Computed values

Q: What does DFT (r2SCAN) give for substitutional sulfur neighboring substitutional magnesium (S<sub>C</sub>–Mg<sub>C</sub>) in cubic diamond (C) (net charge -2 e) (remark: such values missed their lab check; one k-point can split like atoms by about 0.3 eV)?
A: The initial-state chemical shift of the carbon 1s binding energy for one atom 1.5 Å from the centre of the defect, referenced to the perfect lattice is -5.71 eV, the initial-state E<sub>B</sub>(defective) − E<sub>B</sub>(pristine) for C 1s, averaged over 2 atoms 1.9 Å from the defect center is -4.20 eV, the initial-state E<sub>B</sub>(defective) − E<sub>B</sub>(pristine) for C 1s, averaged over 2 atoms 2.4 Å from the defect center is -1.99 eV, the initial-state E<sub>B</sub>(defective) − E<sub>B</sub>(pristine) for C 1s, averaged over 2 atoms 2.5 Å from the defect center is -1.40 eV, the initial-state C 1s ΔBE referenced to the defect-free host (1 atom, distance to defect center 2.6 Å, algebraic minimum over 2 nonequivalent sites at that distance) is -2.83 eV and the initial-state C 1s core-level shift (CLS, binding-energy scale) from pristine bulk for one atom in the shell 2.6 Å from the defect center, higher in value of the shell's 2 site classes is -1.70 eV.